Formula	Case	Method	Remark	Bader charge of the reacting Al atom at the transition state [e]	Bader charge of the reacting Cl atom at the transition state [e]	Bader charge of the reacting N atom at the transition state [e]	Bader charge of the reacting H atom at the transition state [e]
(10-10) face of AlN, otherwise bare	reaction NH3(g) + Cl* → NH2* + HCl(g) (exchange with a surface group; the molecule's H atom bonds to the surface group's Cl atom, and the rest of the molecule stays on the surface) at a surface Al atom, an adjacent N capped with H, A<sub>cell</sub> = 1.23 nm²	r²SCAN+rVV10	charges from the smooth valence density	2.38	-0.49	-1.53	0.39